Calculated properties

We ran r2SCAN+U on NaY3FeOs3O14 (R-3m) and found that its bulk modulus B is 182 GPa.

When CdTi2S4 (Fd-3m, no. 227) is calculated with DFT (r2SCAN), the bulk modulus B is 83 GPa.

When NiPd11Tl4H3 (Pmmm) is calculated with DFT (r2SCAN), the bulk modulus B is 147 GPa.

We ran r2SCAN+rVV10 on luzonite (Cu3AsS4) and found that its bulk modulus B is 86 GPa.

We ran r2SCAN+U+rVV10 on MnPdF4 (R-3) and found that its bulk modulus B is 116 GPa.

We ran r2SCAN+rVV10 on Sr3As4O12Cl2 (R-3, no. 148) and found that its bulk modulus B is 94 GPa.

When TiMn4Co8Si3 (Pm-3m, no. 221) is calculated with DFT (r2SCAN), the bulk modulus B is 220 GPa.

When Sc3S4 (Cmmm) is calculated with DFT (r2SCAN), the bulk modulus B is 78 GPa.

When NiPd2CuAu4 (P4/mmm, no. 123) is calculated with DFT (PBEsol), the bulk modulus B is 186 GPa.

When cubic PbTiO3 (Pm-3m) is calculated with DFT (r2SCAN), the bulk modulus B is 193 GPa. Experiment gives PbTiO3 (P4mm) a bulk modulus of 81.56 GPa.

We ran DFT (r2SCAN) on Ti3W6Co (P4/mmm, no. 123) and found that its bulk modulus B is 229 GPa.

We ran r2SCAN+U on LiZnTiRuO6 (R3, no. 146) and found that its bulk modulus B is 173 GPa.

When MnFeF5 (P-1, no. 2) is calculated with r2SCAN+U, the bulk modulus B is 62 GPa.

We ran r2SCAN+U on LuCu2O4 (I41/a) and found that its bulk modulus B is 182 GPa.

We ran DFT (r2SCAN) on Mg5VO6 (P-3m1, no. 164) and found that its bulk modulus B is 170 GPa.

When Os5Ir2B7 (P-6m2, no. 187) is calculated with DFT (r2SCAN), the bulk modulus B is 361 GPa.

We ran DFT (r2SCAN) on Na2Li2AgCl5 (Immm, no. 71) and found that its bulk modulus B is 34 GPa.

When GeSb2Po2Te2 (R-3m, no. 166) is calculated with r2SCAN+rVV10, the bulk modulus B is 38 GPa.

We ran DFT (r2SCAN) on MnBe (Pm-3m, no. 221) and found that its bulk modulus B is 147 GPa.

We ran r2SCAN+U on Mg3CoFe8O16 (I-42d) and found that its bulk modulus B is 176 GPa.

We ran DFT (r2SCAN) on Co2Pd14S7 (Fmm2, no. 42) and found that its bulk modulus B is 135 GPa.

When KCoO2 (I-42d, no. 122) is calculated with r2SCAN+U, the bulk modulus B is 62 GPa.

When SrCuO2 (Cmcm) is calculated with DFT (r2SCAN), the bulk modulus B is 101 GPa.

We ran r2SCAN+rVV10 on Li5AsO (Pna21, no. 33) and found that its bulk modulus B is 39 GPa.